Calculated properties

When LaHfRh (I4/mmm, #139) is calculated with r2SCAN, the density ρ is 9.65 g/cm^3, the energy relative to competing phases is 94 meV/atom and the density of states at the Fermi energy is 0.81 per eV per atom.
When bismuth scandate (R3c, #161) is calculated with r2SCAN+rVV10, the density ρ is 7.40 g/cm^3, the energy relative to competing phases is 21 meV/atom and the cohesive energy Ec is 5.67 eV/atom.
When Sr9Sn3O2 (P-3m1, #164) is calculated with r2SCAN, the density ρ is 4.57 g/cm^3, the energy relative to competing phases is 49 meV/atom and the cohesive energy Ec is 3.58 eV/atom.
Experimentally, Co2N (Pnnm) has a density of 7.66 g/cm³ (X-ray density). When Co2N (Pnnm) is calculated with r2SCAN, the density ρ is 7.97 g/cm^3, the energy relative to competing phases is 197 meV/atom, the cohesive energy Ec is 4.56 eV/atom and the density of states at the Fermi energy is 0.30 per eV per atom.
When Cu4ZrTe4 (I-42m, #121) is calculated with r2SCAN, the density ρ is 6.36 g/cm^3, the energy relative to competing phases is 43 meV/atom and the cohesive energy Ec is 3.76 eV/atom.
As measured, CrAs (B31 (MnP type), Pnma) has a density of 6.81 g/cm³. We ran r2SCAN on CrAs (P63/mmc) and found that its density ρ is 6.31 g/cm^3, its energy relative to competing phases is -107 meV/atom, its cohesive energy Ec is 3.58 eV/atom and its density of states at the Fermi energy is 0.32 per eV per atom.
We ran r2SCAN on KLiO (Cmce, #64) and found that its density ρ is 2.36 g/cm^3, its energy relative to competing phases is 10 meV/atom and its cohesive energy Ec is 3.32 eV/atom.
When lead-tin yellow type I (P42/mbc, #135) is calculated with r2SCAN+rVV10, the density ρ is 8.23 g/cm^3, the energy relative to competing phases is -18 meV/atom and the cohesive energy Ec is 4.59 eV/atom.
When HgGaSbTe (R3m, #160) is calculated with r2SCAN, the density ρ is 6.76 g/cm^3, the energy relative to competing phases is 12 meV/atom, the cohesive energy Ec is 2.24 eV/atom and the density of states at the Fermi energy is 0.00 per eV per atom.
Measurements on CdSnP2 (I-42d) find a density of 4.85 g/cm³ (chalcopyrite, 298 K, X-ray). We ran r2SCAN+rVV10 on chalcopyrite CdSnP2 (I-42d) and found that its density ρ is 4.82 g/cm^3, its energy relative to competing phases is -31 meV/atom and its cohesive energy Ec is 3.14 eV/atom.
When CaGeTe2 (R-3m) is calculated with r2SCAN, the density ρ is 5.10 g/cm^3, the energy relative to competing phases is 108 meV/atom and the cohesive energy Ec is 3.51 eV/atom.
When Pb3TiO5 (P21, #4) is calculated with r2SCAN+rVV10, the density ρ is 8.02 g/cm^3, the energy relative to competing phases is 47 meV/atom and the cohesive energy Ec is 5.13 eV/atom.